Calculated properties

crystal  system  method  remark  Ru 3d5/2 core-electron binding energy (CEBE) from EF on a scale anchored to one measured line [eV]  Ru 3d5/2 BE shift from the substrate signal [eV]  Ru 3d5/2 initial-state shift vs. the substrate line [eV]  relaxation contribution to the Ru 3d5/2 chemical shift with respect to the substrate peak [eV]
bare Ru(0001) slab  surface Ru atom (bonded to 9 Ru, and to N of the adsorbate; 0.2 Å above the adsorbate-free surface's top heavy atom) beside the adsorbed product of the step SiH3(NiPr2) → SiH3* + NiPr2*, adsorption density 0.99 nm⁻²  r2SCAN ΔSCF on r2SCAN+rVV10 geometries  its lab check passed, but had no case like this; the product may have lower forms  280.05  0.06  0.12  -0.06